PET-OMat-S (machine-learned potential) predicts that Hg substituting for Zn (4-fold site) in Ca2Zn3GaGe4 in C222 (1 in 9) has a substitution energy of 0.54 eV.

EAM (force field) gives the TaCo<sub>2</sub>Al<sub>5</sub>(1 0 0) surface in #139 (thickness t = 7.8 Å) a specific surface energy of 1.21 J/m².

r2SCAN predicts that Cs<sub>2</sub>Bi<sub>2</sub>O<sub>5</sub> in #1 has a compression modulus of 27 GPa.

WC gives the Ca<sub>6</sub>S<sub>5</sub>(0 1 0) surface in #12 (thickness t = 17.9 Å) an E<sub>vac</sub> − E<sub>VBM</sub> of 2.95 eV.

MACE-MPA-0 (machine-learned potential) gives SrPdAs in P63/mmc a formation energy from the elements of -0.97 eV per atom.

optB86b-vdW predicts that a Co-on-Ir substitution (CoIr) in IrSn<sub>2</sub> in #225 (1 of 8 replaced) (remark: doubtful: it includes the strain energy of another functional's geometry) has a substitution energy of 0.67 eV.

HISS gives an ultrathin sheet of YGaI<sub>4</sub> in #12 (1 layer thick) a computed min. direct gap of 2.437 eV and a direction-averaged hole mass m<sub>h</sub> (harmonic mean) of 0.627 mₑ.

r2SCAN predicts that the Ag<sub>3</sub>Sn<sub>4</sub>(0 0 1) surface in #12 (thickness t = 11.1 Å) has a specific surface energy of 0.59 J/m².

PBEsol predicts that Mg<sub>2</sub>ZnHgTe<sub>4</sub> in #6 has an electron band mass of 0.10 mₑ.

r2SCAN+D4 predicts that the CaBe<sub>2</sub>N<sub>2</sub>(1 0 0) surface in #140 (thickness t = 8.3 Å) has an E<sub>vac</sub> − E<sub>VBM</sub> of 5.12 eV.

HSE06 gives a slab model of the (11-20) surface of SrSn<sub>2</sub>Ge<sub>2</sub> (roughly 10 angstroms thick, using the ordered phase's crystallographic axes, outermost tin atoms replaced by lead) (remark: doubtful: this k-mesh is coarse for a metal) an E<sub>vac</sub> − E<sub>F</sub> of 3.67 eV.

PBEsol gives the B2 TmCd(1 1 0) surface (thickness t = 5.2 Å) an E<sub>vac</sub> − E<sub>F</sub> of 3.31 eV.

PBEsol gives Fe<sub>6</sub>CoPt in #123 a formation energy from the elements of -0.03 eV per atom.

HSE06 gives In substituting for Ni (site 2 of 2) in La4Ni3O8 in I4/mmm (1 in 6) (remark: doubtful: it includes the strain energy of another functional's geometry) a substitution energy of -1.95 eV.

r2SCAN predicts that the Ti<sub>3</sub>Bi(1 0 0) surface in #140 (thickness t = 10.7 Å) has an E<sub>vac</sub> − E<sub>F</sub> of 3.99 eV.

v2-sregTM predicts that Hf2RhAu3 in P4mm has a near-Fermi-level density of states (DOS, window half-width ≈ 0.4 eV) of 0.452 states/eV per atom.

PBEsol predicts that a Mn-on-Ni substitution (MnNi) (next to 6 Te) in Ni<sub>2</sub>SbTe<sub>3</sub> in #164 (1 of 12 replaced) has a near-Fermi-level density of states (DOS, window half-width ≈ 0.4 eV) of 0.526 states/eV per atom, a spin polarization around the Fermi energy of -5.46 %, a net μ<sub>spin</sub> per cell of 2.798 Bohr magnetons and a largest local magnetic moment (spin contribution) of 2.992 Bohr magnetons.

PBEsol gives the (10-11) surface of YAlSi2 in P-3m1 (6.7 Å film) a near-Fermi-level density of states (DOS, window half-width ≈ 0.2 eV) of 0.677 states/eV per atom.

HSE06 predicts that a neutral vacant O site (VO) (site 1 of 8) in Mg<sub>2</sub>CdZnO<sub>4</sub> in #6 (64-atom cell, chemical potentials of the pure elements) has a formation enthalpy of 2.88 eV.

evGW0@r2SCAN gives a neutral H interstitial (H<sub>i</sub>) in nordenskiöldine (CaB<sub>2</sub>SnO<sub>6</sub>) (cell size N<sub>atoms</sub> = 40) a computed widest band gap in the vicinity of the Fermi level of 2.861 eV and a computed electronic gap between occupied and empty levels of 2.750 eV.

HSE06 gives a (110) film of Y3Pt2Ni (about 12 Å thick ({110} on the underlying cubic axes)) a near-Fermi-level density of states (DOS, window half-width ≈ 0.2 eV) of 0.480 states/eV per atom.

r2SCAN predicts that MnFe<sub>5</sub>Pt<sub>2</sub>Ni<sub>8</sub> in #1 has an average volume per atom of 11.8 A^3/atom.

PBEsol gives Fe<sub>5</sub>Si in #164 a unit-cell edge length a of 3.925 angstrom and a lattice constant c of 4.813 angstrom.

r2SCAN gives Hg substituting for Al (site 5 of 5) in Ni2Al9 in P21/c (1 in 36) a substitution energy of 0.91 eV.

r2SCAN gives a W-on-Zr substitution (WZr) (site 3 of 5) in ScZr<sub>12</sub>Zn<sub>3</sub> in #123 (1 of 24 replaced) a near-Fermi-level density of states (DOS, window half-width ≈ 0.4 eV) of 1.026 states/eV per atom.

HSE06 gives Sb substituting for Ge in Li2MgGeS4 in I-4 (1 in 5) a computed widest band gap in the vicinity of the Fermi level of 1.973 eV, a computed electronic gap between occupied and empty levels of 1.006 eV, a net μ<sub>spin</sub> per cell of 1 Bohr magnetons and a largest local magnetic moment (spin contribution) of 0.153 Bohr magnetons.

HSE06 gives a neutral vacant O site (VO) (site 1 of 3) in Cs<sub>3</sub>ReO<sub>5</sub> in #63 (36-atom cell, chemical potentials of the pure elements) a formation enthalpy of 3.01 eV.

HISS gives CdSbTe<sub>2</sub>Cl in #12 a computed bandgap energy of 1.66 eV.

SCAN gives MgHfO3 in R-3 (remark: doubtful) a direction-averaged hole mass m<sub>h</sub> (harmonic mean) of 2.098 mₑ.

PET-OMAD-S (machine-learned potential) predicts that Zn substituting for Al in CaAuAl2 in Cmcm (1 in 16) has a substitution energy of 0.23 eV.

r2SCAN predicts that the Pd<sub>6</sub>BBi<sub>2</sub>(1 1 1) surface in #225 (thickness t = 19.3 Å) has a ⟨d<sub>NN</sub>⟩ of 2.293 angstrom, a film thickness (nucleus to nucleus) of 17.44 angstrom and a shortest interatomic distance of 2.074 angstrom.

r2SCAN+SOC predicts that a neutral C interstitial (C<sub>i</sub>) in TaV<sub>2</sub>W<sub>3</sub> in #123 (cell size N<sub>atoms</sub> = 24) has a near-Fermi-level density of states (DOS, window half-width ≈ 0.4 eV) of 0.665 states/eV per atom.